First-principles data

r²SCAN+U predicts that Li2SrNpCl8 [P2/m] has a size of the spin moment per neptunium atom with spin-orbit interaction included of 2.71 μB and a spin contribution to the total magnetic moment with SOC of 2.88 μB per formula unit.
r2SCAN meta-GGA predicts that rhombohedral SrBi₂S₄ [R3̄m, No. 166] has a r2SCAN band gap without spin-orbit coupling of 1.42 eV.
r2SCAN meta-GGA predicts that the 193Ir Mössbauer spectrum of LaIrAs [P63/mmc] has an Ir isomer shift relative to Ir metal of 0.24 mm/s.
r²SCAN+rVV10 predicts that C4H16B5NO11 [P1] has a m_e* (DOS) of 0.72 m₀, a CB effective density of states at 300 K of 1.5e+19 cm^-3, an energy separation between the two lowest conduction bands of 1.14 eV, an effective mass of a hole (m*_h) of 15 m₀, a valence-band density-of-states effective mass of 12 m₀ and a valence band effective density of states N_v at 300 K of 1e+21 cm^-3.
r2SCAN meta-GGA predicts that trigonal BiNb₆Te₈ [P3̄, No. 147] has a Bi 6s projected DOS at the Fermi level (states/eV per Bi atom) of 0.007, a Bi 6p projected DOS at the Fermi level (states/eV per Bi atom) of 1.19, a Nb 4d projected DOS at the Fermi level (states/eV per Nb atom) of 0.62, a Te 5s projected DOS at the Fermi level (states/eV per Te atom) of 0.016 and a Te 5p projected DOS at the Fermi level (states/eV per Te atom) of 0.14.
HSE06 hybrid DFT gives rhombohedral NaPmSe₂ [R3̄m, No. 166] (remark: 4f levels left out) a calculated minimum direct band gap of 3.39 eV.
r2SCAN meta-GGA gives triclinic C₁₂H₁₃O₉Rb [P1̄, No. 2] a r2SCAN band gap without spin-orbit coupling of 4.48 eV.
r2SCAN meta-GGA predicts that tetragonal Y₂RuGa₈ [P4/mmm, No. 123] has an interband contribution to ε_2 at 3 eV of 16 and an interband contribution to ε_2 at 5 eV of 6.8.